Mn₂SSe₂ [R-3m], nanosheet, 2 monolayers; DFT-LDA (remark: doubtful); magnetocrystalline anisotropy (positive for an easy axis): 0.003 meV/atom; magnetocrystalline anisotropy per area of the film (positive for an easy axis): 0.055 mJ/m²